DFT results

Crystal	Case	Theory	Remark	Result
the reaction Si2H6* → SiH3SiH2* + H* on Ru(10-15) precovered with 2.4 Me-amd per nm²	1.69 nm² cell, Me-amd: N,N'-dimethylacetamidinate	rev-vdW-DF2	this method missed its lab check on clean surfaces' barriers; an adsorbate has partly split; an adsorbed state may be short-lived	reverse activation barrier from the separately adsorbed products 0.58 eV
SiCl4* scission to SiCl3* + Cl* on Si-terminated PtSi (011) (axis convention b < a < c) precovered by 10.1 Pt nm⁻²	1.58 nm² cell	rev-vdW-DF2	this method missed its lab check on clean surfaces' barriers; the surface itself rearranges; an adsorbed state may be short-lived	reverse activation barrier from the separately adsorbed products 2.06 eV
Si2H6* → SiH3SiH2* + H* on Mo(321) already carrying 6.3 × 10¹⁴ I adatoms/cm²	1.11 nm² cell	rev-vdW-DF2	this method missed its lab check on clean surfaces' barriers; the layer rearranges into a higher form than its reference, and a lower one may exist; an adsorbate has partly split; the saddle is mainly another motion than the bond's breaking	reverse activation barrier from the separately adsorbed products 0.96 eV
reaction Si3H8* → SiH3SiHSiH3* + H* on Si-terminated tetragonal MoSi2(112) precovered with 3.6 (Cp) per nm²	1.65 nm² cell	r2SCAN+rVV10//rev-vdW-DF2	the same calculation in rev-vdW-DF2 missed its lab check on clean surfaces' barriers; the layer rearranges into a higher form than its reference, and a lower one may exist; the barrier may be too high, as the path starts above the reactants' lowest state; the search may have missed a lower arrangement of the layer	reverse activation barrier from the separately adsorbed products 1.08 eV
surface reaction SiH2I2* → SiHI2* + H* over CoSi(100) (Co/Si termination) at an iPr-amd coverage of 1.3 per nm²	1.56 nm² cell, iPr-amd: N,N'-diisopropylacetamidinate	rev-vdW-DF2	this method missed its lab check on clean surfaces' barriers; a bond is so stretched that an adsorbate may be little more than its pieces	reverse activation barrier from the separately adsorbed products 0.80 eV
decomposition of surface-bound N2O to surface-bound N2 and O on Rh(111) already carrying 9.9 O adatoms per nm²	1.01 nm² cell	optB88-vdW//rev-vdW-DF2	the same calculation in rev-vdW-DF2 missed its lab check on clean surfaces' barriers; the layer rearranges into a higher form than its reference, and a lower one may exist; the barrier may be far too high, as the path may not begin at the reactant's lowest pose; the search may have missed a lower arrangement of the layer	reverse activation barrier from the separately adsorbed products 2.31 eV
reaction SiH3CH3* → CH3* + SiH3* on Ru/Si-terminated CsCl-type RuSi(110) precovered with 7.2 Cl per nm²	0.97 nm² cell	rev-vdW-DF2	this method missed its lab check on clean surfaces' barriers; the surface itself rearranges; the layer rearranges into a higher form than its reference, and a lower one may exist; the barrier may be too high, as the path starts above the reactants' lowest state	reverse activation barrier from the separately adsorbed products 0.89 eV
SiH2Cl2* → SiH2Cl* + Cl* step on Ni-terminated δ-Ni2Si(100), indexed with b < a < c, at an Si precoverage of 13.4 nm⁻²	1.05 nm² cell	RPBE//rev-vdW-DF2	the surface itself rearranges	reverse activation barrier from the separately adsorbed products 1.76 eV; energy of the transition state relative to the gas-phase reactant 0.69 eV
SiH3* → SiH2* + H* elementary reaction on Si-terminated IrSi ((011) facet, axes b < a < c) with an Si precoverage of 15.3 per nm²	1.57 nm² cell	optB88-vdW//rev-vdW-DF2	the same calculation in rev-vdW-DF2 missed its lab check on clean surfaces' barriers; the surface itself rearranges; the layer is metastable	reverse activation barrier from the separately adsorbed products 1.66 eV
WOF4* → WOF3* + F* on O-precovered, Si-terminated tetragonal WSi2(112) (12.1 O/nm²)	1.24 nm² cell	r2SCAN+rVV10//rev-vdW-DF2	the same calculation in rev-vdW-DF2 missed its lab check on clean surfaces' barriers; the surface itself rearranges; the layer rearranges into a higher form than its reference, and a lower one may exist; the barrier may be too high, as the path starts above the reactants' lowest state; may include a further rebuilding of the surface; DFT didn't follow the whole path; an earlier saddle may be higher	reverse activation barrier from the separately adsorbed products 1.55 eV
SiH4* → SiH3* + H* on Ni/Si-terminated NiSi(111) with 1.9 EtCp/nm² preadsorbed	1.54 nm² cell	RPBE//rev-vdW-DF2	the saddle has no imaginary mode on a rigid slab	reverse activation barrier from the separately adsorbed products 1.55 eV; energy of the transition state relative to the gas-phase reactant 0.50 eV
dissociation of adsorbed N2H4 into 2 adsorbed NH2 on Ir(111) at a Cp precoverage of 1.9 nm⁻²	1.61 nm² cell	RPBE//rev-vdW-DF2	the layer rearranges into a lower form than its reference; the layer has a lower arrangement that the search missed	reverse activation barrier from the separately adsorbed products 1.32 eV
the reaction Ru(acac)2* → Ru(acac)* + acac* on Al-terminated RuAl(100) precovered with 7.4 Al per nm²	1.61 nm² cell, acac: acetylacetonate	rev-vdW-DF2	this method missed its lab check on clean surfaces' barriers; the surface itself rearranges	reverse activation barrier from the separately adsorbed products 1.20 eV
SiH2Cl2* ⟶ SiH2Cl* + Cl* on a 3.4 nm⁻² EtCp-precovered, Si-terminated CoSi2(111) surface	1.49 nm² cell	rev-vdW-DF2	this method missed its lab check on clean surfaces' barriers; the layer rearranges into a lower form than its reference; the layer has a lower arrangement that the search missed; only an estimate, as no saddle converged	reverse activation barrier from the separately adsorbed products 1.73 eV
N(CH3)2(a) → CH3NCH2(a) + H(a) on Si-terminated NbSi2(10-12) predosed to a coverage of 5.9 N atoms/nm²	1.53 nm² cell	rev-vdW-DF2	this method missed its lab check on clean surfaces' barriers; the surface itself rearranges; the layer rearranges into a lower form than its reference; the layer has a lower arrangement that the search missed; the barrier may be too low, as DFT didn't follow the whole path	reverse activation barrier from the separately adsorbed products 1.26 eV
the reaction SiH3CH3* → SiH2CH3* + H* on Si-terminated Mo3Si(110) precovered with 11.1 C per nm²	1.35 nm² cell	RPBE//rev-vdW-DF2	the surface itself rearranges; the layer rearranges into a lower form than its reference; the layer has a lower arrangement that the search missed; counts from the reactant's rearranged layer; may include a further rebuilding of the surface	reverse activation barrier from the separately adsorbed products 1.35 eV
Cl loss from adsorbed CoCl2 to give CoCl* and Cl* on the Al/Co termination of CoAl(110) after preadsorption of 5.5 C2H5/nm²	0.91 nm² cell	RPBE//rev-vdW-DF2	the program warned about an electronic state; the layer rearranges into a higher form than its reference, and a lower one may exist; the saddle has no imaginary mode on a rigid slab; the search may have missed a lower arrangement of the layer; the top lies below the separated reactants or products	reverse activation barrier from the separately adsorbed products 0.83 eV
reaction SiH3Cl* → SiH3* + Cl* on Si-terminated TaSi2(10-12) precovered with 7.9 CH3 per nm²	1.53 nm² cell	optB88-vdW//rev-vdW-DF2	the same calculation in rev-vdW-DF2 missed its lab check on clean surfaces' barriers; the surface itself rearranges; the layer has a lower arrangement that the search missed; the barrier may be far too high, as the path may not begin at the reactant's lowest pose; the saddle has no imaginary mode on a rigid slab; further bonds break past the saddle	reverse activation barrier from the separately adsorbed products 1.80 eV